ordered Sn₀.₃Ge₀.₄Si₀.₃ (space group P1, triclinic), neutral germanium vacancy (next to 2 Ge, 1 Si and 1 Sn), 30-atom cell by DFT-r2SCAN => largest displacement of a host atom 2.089 Å